First-principles data

Within r²SCAN+rVV10, NaGeSe2 (P2/m) is found to have an electron effective mass me* along the b direction of 0.13 m_e, a mn* at 6° to the bc-plane normal of 0.29 m_e and an electron effective mass along a direction 6° from [001] of 0.43 m_e. Pu(SO4)(TeO3) (P21/c) was studied in r²SCAN+rVV10, where its electron effective mass me* along the b direction equals 42 m_e. LiYZnP2 (P3m1) was studied in r2SCAN meta-GGA, where its electron effective mass in the ab plane equals 0.38 m_e and its effective electron mass in the c direction equals 1.2 m_e. Within r2SCAN meta-GGA, LiScF4 (I41/a) is found to have an effective electron mass in the c direction of 32 m_e. TlCu3Se2 (C2/m) was studied in r2SCAN meta-GGA, where its mn* at 13° to the bc-plane normal equals 0.27 m_e, its electron effective mass me* along the b direction equals 0.32 m_e and its electron effective mass along a direction 13° from [001] equals 0.65 m_e. Within r2SCAN meta-GGA, Sr3RuN3 (Cmcm) is found to have an effective mass of electrons along the crystallographic a axis of 0.61 m_e, an effective electron mass in the c direction of 5.4 m_e and an electron effective mass me* along the b direction of 9.1 m_e. LaCeTi2O6 (Pmn21) was studied in r²SCAN+U, where its effective electron mass in the c direction equals 1.5 m_e, its electron effective mass me* along the b direction equals 1.8 m_e and its effective mass of electrons along the crystallographic a axis equals 2.9 m_e. MnGeCl4 (C2/m) was studied in r²SCAN+U+rVV10, where its electron effective mass me* along the b direction equals 0.45 m_e, its effective electron mass in the c direction equals 0.58 m_e and its effective mass of electrons normal to the (100) plane equals 15 m_e. Within r2SCAN meta-GGA, K2CdZrO4 (P2/m) is found to have an electron effective mass at 3° from the a axis of 0.34 m_e, an electron effective mass me* along the b direction of 0.41 m_e and a me* at 3° from the ab-plane normal of 0.60 m_e. Within r2SCAN meta-GGA, double perovskite La2MgPtO6 is found to have an electron effective mass me* along the b direction of 1.7 m_e, a me* at 7° from the ab-plane normal of 2.0 m_e and an electron effective mass at 7° from the a axis of 2.2 m_e. C11H12Cl2 (P-1) was studied in r²SCAN+rVV10, where its electron effective mass me* at 2° to [1−10] equals 2.0 m_e and its electron effective mass me* at 23° to [110] equals 19 m_e. C14H12N2O4 (P-1) was studied in r²SCAN+rVV10, where its electron effective mass me* at 9° to [11−1] equals 1.9 m_e, its electron effective mass me* at 19° to [1−10] equals 3.8 m_e and its electron effective mass at 17° from the a axis equals 5.6 m_e.